{"compound": "amorphous In-Ga-Zn-O (In:Ga:Zn = 5:1:6)", "system": "O atom (of a hydroxyl; neighbours In at 2.15 Å (which has 5 O), In at 2.20 Å (6 O), Zn at 2.27 Å (5 O); H at 0.973 Å; 0.97 Å from the defect) at interstitial H (charge +1; as a hydroxyl; nearest metals Zn at 2.3 Å, In at 2.4 Å, In at 2.5 Å, Zn at 2.6 Å and In at 3.0 Å)", "method": "LAK with a full core hole on r2SCAN geometries", "remark": "such values missed their lab check; a learned potential made the glass", "chemical shift of the O K absorption edge onset vs. the same atom with the defect absent [eV]": 2.24, "O K-edge XAS centroid shift vs. the same atom in the defect-free structure [eV]": 0.87}
{"compound": "amorphous Ga2O3", "system": "O atom (bonded to 4 Ga; 3.42 Å from the defect) at interstitial H (charge -1; as a hydroxyl; nearest metals Ga at 2.4 Å, Ga at 2.7 Å, Ga at 2.8 Å, Ga at 2.9 Å and Ga at 3.1 Å)", "method": "LAK on r2SCAN geometries", "remark": "such values missed their lab check; a learned potential made the glass; metals trap two of the electrons, and in HSE06 such forms are almost never as stable as charge +1", "¹⁷O QCC (C_Q) [MHz]": -4.18}